DFT results

With HSE06 on r2SCAN geometries, we obtain for an In atom (neighbours O at 2.09, 2.15, 2.17 and 2.19 Å; nearest metal Zn at 2.91 Å; 2.23 Å from the defect) at an O vacancy (charge +1; the missing O was bonded to 1 In, 1 Ga and 1 Zn; nearest metals Ga at 1.7 Å, In at 2.2 Å, Zn at 3.0 Å, Zn at 3.4 Å and Zn at 3.8 Å) in low-density amorphous InGaZnO4 (5.24 g/cm³) (remark: not checked against measurements; a learned potential made the glass; this method's Ga and In couplings were 30 to 70% too small in two measured radicals; the isotropic part lacks core polarization; this form is never the stable one in HSE06) an a_iso(¹¹⁵In) of 568 MHz, a ¹¹⁵In hyperfine interaction along the principal axis of weakest coupling of 525 MHz, a principal ¹¹⁵In hyperfine coupling constant of intermediate magnitude of 527 MHz and an A_max(¹¹⁵In) (hyperfine principal value of largest magnitude) of 652 MHz.